First-principles data

Q: What does r²SCAN+rVV10 give for H2O adsorbed on a full inhibitor layer of (dimethylamino)trimethylsilane (bound by SiMe3(NMe2) + H* → SiC3H9* + C2H7N; 2.7 per nm²) on amorphous MoO₃ with 4.1 × 10¹⁴ OH/cm² (model of Mo native oxide) (surface cell area 1.46 nm²) (remark: this method missed its lab check on layers' densities and losses; one patch of a glass that a learned potential made)?
A: The molecular adsorption energy (negative if bound) is -0.44 eV.

Q: What does ωB97M-V//r²SCAN+rVV10 give for bis(acetylacetonato)dicarbonylruthenium adsorbed on a full inhibitor layer of bis(dimethylamino)dimethylsilane (bound by SiMe2(NMe2)2 + H* → SiC4H12N* + C2H7N; 2.1 per nm²) on a-SiO₂ with an OH site density of 4.1 sites/nm² (surface cell area 1.45 nm²) (remark: not checked against measurements; one patch of a glass that a learned potential made; the slab has a lower form)?
A: The molecular adsorption energy (negative if bound) is -0.87 eV.

Task: estimate the r²SCAN+rVV10 result for MoO2Cl2 adsorbed on a full inhibitor layer of pyrrole (bound by pyrrole → C4H4N* + ½ H2; 4.6 per nm²) on bare Mo(110) surface (surface cell area 1.54 nm²) (remark: not checked against measurements; the adsorbed precursor is ionized, so this holds only at about one per cell).
Answer: molecular adsorption energy (negative if bound) -0.81 eV

Q: What does RPBE//r²SCAN+rVV10 give for H2 adsorbed on a full inhibitor layer of 2,2,6,6-tetramethyl-3,5-heptanedione (enol) (bound by Hthd → C11H19O2* + ½ H2; 1.3 per nm²) on bare Cu(111) surface (surface cell area 1.48 nm²) (remark: r2SCAN+rVV10 missed its lab check on layers' densities and losses)?
A: The molecular adsorption energy (negative if bound) is 0.23 eV.